Simulation summary

At the PET-MAD-S 1.6 (machine-learned potential) level, indium-site thallium in silver zinc indium selenide AgZnInSe3 [Cm, #8] (sublattice concentration 1/6) shows an energy of substitution of 1.11 eV.